DFT-HSE06 gives S on N's site in BN [F-43m] (remark: a further charge may be stable; this method missed its lab check) a highest stable charge state of 1 e and a lowest stable charge state q of 0.00 e.
DD-RSH-CAM predicts that Au on Ge's site in zinc-blende GeSi [F-43m] has a highest stable charge state of 1 e.
r2SCAN with HSE06 band edges predicts that the Pd_C defect in cubic diamond (C) has a highest stable charge state of 2 e.
DFT-HSE06 predicts that the Br_S defect in 2H-MoS₂ [P6₃/mmc] (remark: this method missed its lab check) has a highest stable charge state of 1 e.
r2SCAN with HSE06 band edges predicts that the Auᵢ defect in α-Si₃N₄ [P31c] (remark: a lower state may be missing; a further charge may be stable) has a highest stable charge state of 1 e.
DFT-HSE06 gives the S_Ge defect in ordered Ge₀.₂₅Si₀.₇₅ [P4̄m2] (alloy with an ordered atomic arrangement) (remark: a further charge may be stable; this method missed its lab check) a highest stable charge state of 2 e and a lowest stable charge state q of 0.00 e.
r2SCAN with HSE06 band edges predicts that interstitial Ag in 4H-SiC [P63mc] (remark: a lower state may be missing) has a highest stable charge state of 2 e and a lowest stable charge state q of 0.00 e.
r2SCAN with HSE06 band edges gives the P_O defect in cubic SrTiO₃ [Pm3̄m] (remark: a further charge may be stable; this method missed its lab check) a highest stable charge state of 5 e and a lowest stable charge state q of -1 e.
DD-RSH-CAM gives the Sb_Te defect in trigonal Te (remark: this method missed its lab check) a highest stable charge state of 0.00 e and a lowest stable charge state q of -1 e.
DFT-HSE06 gives C on Bi's site in rhombohedral Bi2Te3 [R-3m] (remark: a charge may not be stable; this method missed its lab check) a highest stable charge state of 3 e.
DD-RSH-CAM gives the Cl_O defect in tetragonal SnO (remark: a further charge may be stable; this method missed its lab check) a highest stable charge state of 1 e and a lowest stable charge state q of 0.00 e.
DFT-HSE06 predicts that the Ca_Ge defect in Ge (remark: a further charge may be stable; this method missed its lab check) has a highest stable charge state of 0.00 e and a lowest stable charge state q of -2 e.
r2SCAN with HSE06 band edges predicts that interstitial Cl in cubic BAs [F-43m] (remark: a lower state may be missing) has a highest stable charge state of 1 e and a lowest stable charge state q of -1 e.
r2SCAN with HSE06 band edges predicts that the Fᵢ defect in rutile GeO₂ [P4₂/mnm] (remark: a lower state may be missing; a further charge may be stable) has a highest stable charge state of 1 e and a lowest stable charge state q of -1 e.
r2SCAN+rVV10 with HSE06 band edges gives the P_S defect in 2H-WS₂ (remark: this method missed its lab check) a highest stable charge state of 0.00 e and a lowest stable charge state q of -1 e.
DFT-HSE06 predicts that interstitial Cu in B-Nb2O5 [C2/c] (remark: a lower state may be missing; a charge may not be stable; the carriers may be the host's own; this method missed its lab check) has a highest stable charge state of 5 e.
DFT-HSE06 gives the Co_Al defect in α-Al₂O₃ [R3̄c] (remark: this method missed its lab check) a highest stable charge state of 1 e and a lowest stable charge state q of -2 e.
DD-RSH-CAM gives the Sn_S defect in 1T-HfS₂ (remark: a further charge may be stable) a highest stable charge state of 4 e.
DD-RSH-CAM gives the Zn_Ba defect in tetragonal perovskite BaTiO₃ (remark: the perfect host is probably unstable at 0 K; the carriers may be the host's own; a charge may not be stable; a further charge may be stable) a highest stable charge state of 4 e.
DD-RSH-CAM gives the Taᵢ defect in GaP (remark: a lower state may be missing; a further charge may be stable; this method missed its lab check) a highest stable charge state of 2 e and a lowest stable charge state q of -1 e.
r2SCAN with HSE06 band edges predicts that the Kᵢ defect in tetragonal rutile SnO₂ (remark: a lower state may be missing) has a highest stable charge state of 1 e and a lowest stable charge state q of 0.00 e.
r2SCAN with HSE06 band edges predicts that the Nb_Al defect in AlN has a highest stable charge state of 2 e and a lowest stable charge state q of -1 e.
DD-RSH-CAM predicts that Ag on Al's site in InAl3P4 [P-43m] (an ordered alloy) has a highest stable charge state of 1 e and a lowest stable charge state q of -2 e.
r2SCAN with HSE06 band edges gives the As_O defect in ZrO₂ [Pca2₁] (Wyckoff 4a site, coordinated by 3 Zr and 1 O, mean neighbour distance 2.23 Å) (remark: a further charge may be stable; this method missed its lab check) a highest stable charge state of 5 e and a lowest stable charge state q of -1 e.